crystal & space group & system & method & remark & result \\
\hline
B5N3PAs & Imm2 & +1.5% biaxial strain in the (100) plane & GFN1-xTB (tight binding) & - & strain energy 7.343 meV atom⁻¹; avg. in-plane stress (+ = tension) 9.109 GPa \\
Ba₃V₂O₈ & R3̄m, No. 166 & -0.5% biaxial strain in the (0001) plane & r2SCAN+SOC & - & strain energy 0.321 meV atom⁻¹; avg. in-plane stress (+ = tension) -0.654 GPa \\
KRb₃Pd₂H₄ & Amm2, No. 38 & -1.6% uniaxial strain along [010] & MACE-MPA-0 (machine-learned potential) & - & strain energy 0.611 meV atom⁻¹; applied uniaxial stress (σ > 0 for tension) -0.544 GPa \\
Rb₂NaInF₆ & I4/m, No. 87 & +3.6% biaxial strain in the (110) plane, other dimensions held & r2SCAN meta-GGA & doubtful & strain energy 12.24 meV atom⁻¹; avg. in-plane stress (+ = tension) 2.979 GPa \\
cubic Na₃Sb & - & +1% uniaxial strain along [001] & DFT-LDA & - & strain energy 0.075 meV atom⁻¹; applied uniaxial stress (σ > 0 for tension) 0.094 GPa \\
Lu₃HfPd₄ & Cm, No. 8 & +1.6% uniaxial strain along [001] & PET-OMat-S (machine-learned potential) & - & strain energy 1.376 meV atom⁻¹; applied uniaxial stress (σ > 0 for tension) 1.297 GPa \\
ordered InAs₀.₂₅P₀.₇₅ & Pm3̄m, No. 221 & +2% uniaxial strain along [110] & HSE06 hybrid DFT & - & strain energy 2.116 meV atom⁻¹; applied uniaxial stress (σ > 0 for tension) 1.597 GPa \\
SrBi₂O₄ & C2/m, No. 12 & -1% uniaxial strain along [001] & rVV10 & - & strain energy 0.174 meV atom⁻¹; applied uniaxial stress (σ > 0 for tension) -0.307 GPa \\
rhombohedral Al₄C₃ & R3̄m, No. 166 & -1.5% uniaxial strain along [1-100], other dimensions held & DFT-LDA & - & strain energy 2.887 meV atom⁻¹; applied uniaxial stress (σ > 0 for tension) -5.361 GPa \\
ordered Sc₀.₅Al₀.₅N & R3m, No. 160 & +3% biaxial strain in the (0001) plane, other dimensions held & BEEF-vdW & - & strain energy 24.12 meV atom⁻¹; avg. in-plane stress (+ = tension) 9.652 GPa \\
zinc-blende HgSe & F-43m & -0.5% uniaxial strain along [111] & r2SCAN+rVV10 & - & strain energy 0.123 meV atom⁻¹; applied uniaxial stress (σ > 0 for tension) -0.258 GPa \\
In3Ga3Sb2P4 & Cm & +1.6% biaxial strain in the (001) plane & DFT (PBEsol) & - & strain energy 4.325 meV atom⁻¹; avg. in-plane stress (+ = tension) 1.684 GPa \\
KSrCO₃F & P6̄m2, No. 187 & -3% biaxial strain in the (0001) plane, other dimensions held & AM05 & - & strain energy 13.03 meV atom⁻¹; avg. in-plane stress (+ = tension) -4.280 GPa \\
normal spinel MgAl₂O₄ & - & +1% uniaxial strain along [110] & r2SCAN meta-GGA & - & strain energy 0.820 meV atom⁻¹; applied uniaxial stress (σ > 0 for tension) 2.768 GPa \\
ordered Sn₀.₅Si₀.₁₂₅Ge₀.₃₇₅ & Cm, No. 8 & +1% uniaxial strain along [001] & r2SCAN+rVV10 & - & strain energy 0.887 meV atom⁻¹; applied uniaxial stress (σ > 0 for tension) 1.004 GPa \\
RbTaF6 & Fm-3m & +3% uniaxial strain along [111], other dimensions held & vdW-DF-C09 & - & strain energy 1.327 meV atom⁻¹; applied uniaxial stress (σ > 0 for tension) 0.589 GPa \\
monoclinic Cu₂GeS₃ & - & +0.8% uniaxial strain along [001] & DFT (PBEsol) & - & strain energy 0.335 meV atom⁻¹; applied uniaxial stress (σ > 0 for tension) 0.752 GPa \\
K₂HfCl₂I₄ & C2/m, No. 12 & +2.4% uniaxial strain along [001], other dimensions held & SevenNet-0 (machine-learned potential) & - & strain energy 1.004 meV atom⁻¹; applied uniaxial stress (σ > 0 for tension) 0.331 GPa \\
stannite-type Cu₂ZnGeS₄ & - & +2.4% uniaxial strain along [001] & DFT-LDA & - & strain energy 2.198 meV atom⁻¹; applied uniaxial stress (σ > 0 for tension) 1.698 GPa \\
ZnO & P3m1, No. 156 & +1.2% biaxial strain in the (0001) plane & r2SCAN meta-GGA & - & strain energy 2.552 meV atom⁻¹; avg. in-plane stress (+ = tension) 2.875 GPa \\
Ba₂SrH₃O₃Br₃ & R3, No. 146 & -1% uniaxial strain along [11-20] & SevenNet-l3i5 (machine-learned potential) & - & strain energy 0.224 meV atom⁻¹; applied uniaxial stress (σ > 0 for tension) -0.320 GPa \\
SnGe4Se4Te & R3m & +1.5% biaxial strain in the (0001) plane, other dimensions held & DFT-LDA & - & strain energy 4.480 meV atom⁻¹; avg. in-plane stress (+ = tension) 1.982 GPa \\
CuBS2 & I-42d & +2.25% biaxial strain in the (100) plane, other dimensions held & PET-OMAD-S (machine-learned potential) & - & strain energy 11.10 meV atom⁻¹; avg. in-plane stress (+ = tension) 5.508 GPa \\
HgBe₃S₂Se₂ & Pmm2, No. 25 & +1.6% biaxial strain in the (001) plane & MACE-MPA-0 (machine-learned potential) & - & strain energy 2.962 meV atom⁻¹; avg. in-plane stress (+ = tension) 1.570 GPa \\
KBrCl2 & R-3m & +3% shear strain between [1-100] and [0001] & vdW-DF2 & - & strain energy -0.088 meV atom⁻¹; shearing stress (τ) -0.034 GPa \\
YCuSnSe₂S & Cc, No. 9 & -1.2% biaxial strain in the (100) plane & DFT (PBEsol) & - & strain energy 2.041 meV atom⁻¹; avg. in-plane stress (+ = tension) -1.248 GPa \\
MgCdZnO₃ & P3̄m1, No. 164 & -3% uniaxial strain along [0001], other dimensions held & r2SCAN+D4 & - & strain energy 9.392 meV atom⁻¹; applied uniaxial stress (σ > 0 for tension) -9.619 GPa \\
InGa₃NP₂As & Pmm2, No. 25 & -3% biaxial strain in the (001) plane & DFT (PBEsol) & - & strain energy 15.13 meV atom⁻¹; avg. in-plane stress (+ = tension) -4.325 GPa \\
α-Li₂O & - & +1.6% biaxial strain in the (110) plane & AM05 & - & strain energy 2.172 meV atom⁻¹; avg. in-plane stress (+ = tension) 2.808 GPa \\
ordered In₀.₇₅Ga₀.₂₅N & I4̄2m, No. 121 & +2% biaxial strain in the (001) plane & GFN1-xTB (tight binding) & - & strain energy 4.270 meV atom⁻¹; avg. in-plane stress (+ = tension) 2.118 GPa \\
Al₂GeSe & I4̄2d, No. 122 & +1% biaxial strain in the (001) plane & r2SCAN meta-GGA & - & strain energy 1.455 meV atom⁻¹; avg. in-plane stress (+ = tension) 0.971 GPa \\
BeZnS₂ & P4̄m2, No. 115 & +1.5% uniaxial strain along [001] & r2SCAN meta-GGA & - & strain energy 0.871 meV atom⁻¹; applied uniaxial stress (σ > 0 for tension) 1.282 GPa \\